Computed values

[r2SCAN on r2SCAN+rVV10 geometries] GeSe2 in the amorphous state, one HCl molecule, at one cell's bottleneck, centred 2.49 Å from the nearest atom of the undisturbed glass, closest contact H to Se 2.13 Å (remark: not checked against measurements; a learned potential made the glass; one of the path's saddles is unconfirmed, so the barrier may be too low): overall permeation barrier along the optimal minimum-energy path (MEP) through the glass, referenced to the isolated gas species = 0.76 eV, percolation barrier for diffusion through the glass, measured from the deepest site = 0.99 eV
[rev-vdW-DF2 on r2SCAN+rVV10 geometries] Y2O3 in the amorphous state, one N2 molecule, at one cell's bottleneck, in a ring of 4 Y and 4 O atoms, centred 1.91 Å from the nearest atom of the undisturbed glass, closest contact N to O 2.32 Å (remark: not checked against measurements; a learned potential made the glass): overall permeation barrier along the optimal minimum-energy path (MEP) through the glass, referenced to the isolated gas species = 2.51 eV, percolation barrier for diffusion through the glass, measured from the deepest site = 2.33 eV
[r2SCAN on r2SCAN+rVV10 geometries] Hf2Si2O5N2 in the amorphous state, one H2 molecule, at one cell's bottleneck, in a ring of 1 Hf, 5 Si, 4 N and 2 O atoms, centred 1.98 Å from the nearest atom of the undisturbed glass, closest contact H to O 2.15 Å (remark: not checked against measurements; a learned potential made the glass): overall permeation barrier along the optimal minimum-energy path (MEP) through the glass, referenced to the isolated gas species = 1.01 eV, percolation barrier for diffusion through the glass, measured from the deepest site = 0.90 eV
[r2SCAN+rVV10] La2Si2O7 in the amorphous state, one H2O molecule, at one cell's bottleneck, centred 1.57 Å from the nearest atom of the undisturbed glass, closest contact H to O 1.39 Å (remark: not checked against measurements; a learned potential made the glass; bonds of the glass change; for the intact gas, which may also react with the glass; what the saddle joins is unconfirmed; the barrier is only a lower bound for its path; a lower path may be missing): overall permeation barrier along the optimal minimum-energy path (MEP) through the glass, referenced to the isolated gas species = 0.74 eV, percolation barrier for diffusion through the glass, measured from the deepest site = 1.87 eV, zero-point vibrational energy correction to the permeation barrier height = 0.09 eV